Calculated properties

Task: estimate the hybrid DFT (HSE06) result for zinc incorporated on the silicon sublattice in 4H-SiC (No. 186) (4H polytype, charge -1, spin 1/2, on the hexagonal site of Si, about Cs symmetry, nucleus: C with 4 Si at 1.88 to 1.90 Å, 5.99 Å from the atom with the most spin, mean of 2 alike).
Answer: principal ¹³C hyperfine coupling constant of smallest magnitude 1.18 MHz, A(¹³C) principal value (second largest in magnitude) 1.21 MHz, principal ¹³C hyperfine coupling constant of largest magnitude 9.13 MHz and core-polarization contribution to the ¹³C isotropic hyperfine coupling constant -2.92 MHz